{"formula": "bare TiN(100)", "case": "ordered monolayer of the thiol C12H23F3S (R-SH → RS* + ½ H2, R = 12,12,12-trifluorododecyl), 3.2 molecules per nm², 2 per cell", "xc": "rev-vdW-DF2", "remark": "this kind of calculation missed its lab check", "SAM thickness (uncoated surface's top atom to molecules' top atom, H atoms excluded) [Å]": 12.1}
{"formula": "clean rutile TiO2 (110) surface", "case": "ordered monolayer of the carboxylic acid C12H25NO2 (R-COOH → RCOO* + H*, R = 11-aminoundecyl, H* on a surface anion), coverage 2.61 molecules nm⁻², 1 per surface cell", "xc": "rev-vdW-DF2", "remark": "this kind of calculation missed its lab check; sensitive to the slab's thickness", "SAM thickness (uncoated surface's top atom to molecules' top atom, H atoms excluded) [Å]": 8.6}
{"formula": "bare tetragonal SrTiO3(001), TiO2-ended", "case": "ordered monolayer of the alcohol C8H18O (R-OH → RO* + H*, R = octyl, H* on a surface anion), coverage 4.95 molecules nm⁻², 3 per surface cell", "xc": "rev-vdW-DF2", "remark": "this kind of calculation missed its lab check", "SAM thickness (uncoated surface's top atom to molecules' top atom, H atoms excluded) [Å]": 10.9}
{"formula": "bare Cu(110) surface", "case": "ordered monolayer of the amine C6H7N (R-NH2 → RNH2*, R = phenyl), coverage 4.46 molecules nm⁻², 2 per surface cell", "xc": "rev-vdW-DF2", "remark": "this kind of calculation missed its lab check", "SAM thickness (uncoated surface's top atom to molecules' top atom, H atoms excluded) [Å]": 5.6}
{"formula": "clean rutile SnO2 (110) surface", "case": "ordered monolayer of the phosphonic acid C10H6F17O3P (R-PO(OH)2 → RPO3H* + H*, R = 1H,1H,2H,2H-perfluorodecyl, H* on a surface anion), coverage 2.33 molecules nm⁻², 1 per surface cell", "xc": "rev-vdW-DF2", "remark": "this kind of calculation missed its lab check; sensitive to the slab's thickness; protons moved, so the layer isn't quite the equation's product", "SAM thickness (uncoated surface's top atom to molecules' top atom, H atoms excluded) [Å]": 10.1}
{"formula": "bare Ru(0001)", "case": "ordered monolayer of the alkyne C12H5F17 (R-C≡CH → RCC* + ½ H2, R = 1H,1H,2H,2H-perfluorodecyl), 2.27 molecules per nm², 1 per cell", "xc": "rev-vdW-DF2", "remark": "this kind of calculation missed its lab check", "SAM thickness (uncoated surface's top atom to molecules' top atom, H atoms excluded) [Å]": 11.3}